formula, symmetry, case, theory, remark, ΔEf [eV]
Hf2Se3Te, No. 8, "neutral vacant selenium site (site 2 of 6), 36-atom cell, from the pure elements", PET-OMAD-S+D3(BJ) (machine-learned potential), -, 3.44
SrLaCuSe3, No. 2, "neutral copper on the selenium site (3-fold site), 36-atom cell, from the pure elements", GGA-PBEsol, doubtful: it relaxed to a cell whose proportions differ from the given one's by over 8%, 3.69
MgAu8Al2, No. 2, "neutral vacant gold site (13-fold site), 33-atom cell, from the pure elements", r2SCAN+SOC, doubtful: it includes the strain energy of another functional's geometry, 0.57
ZnHfN2, No. 122, "neutral zinc on the hafnium site, 32-atom cell, from the pure elements", BEEF-vdW, doubtful: it includes the strain energy of another functional's geometry, 6.56
AgInHfS4, Imma, "neutral Hf vacancy, 56-atom cell, from the pure elements", GGA-PBEsol, -, 8.35
In4Al3As4Sb3, R3m, "neutral As vacancy (site 1 of 4), 42-atom cell, from the pure elements", r²SCAN, doubtful, 2.46
LiTaCoAl, No. 216, "neutral vacant tantalum site, 32-atom cell, from the pure elements", MACE-MPA-0 (machine-learned potential), -, 1.39
RbNaPtF6, No. 149, "neutral sodium self-interstitial, 27-atom cell, from the pure elements", LDA, doubtful: it includes the strain energy of another functional's geometry, -1.72
TaCu2Al, No. 99, "neutral tantalum on the aluminum site, 32-atom cell, from the pure elements", r²SCAN, -, 1.06
La2Au2Al, P4/mbm, "neutral Au vacancy, 30-atom cell, from the pure elements", r²SCAN, -, 1.68
BaAgInP2, C2/m, "neutral P vacancy (3-fold site), 30-atom cell, from the pure elements", r²SCAN, doubtful, 1.44
CsMnF4, No. 85, "neutral vacant manganese site, 24-atom cell, from the pure elements", r2SCAN+rVV10, "doubtful: the cell, or its vacuum, may be too small for this result", 8.66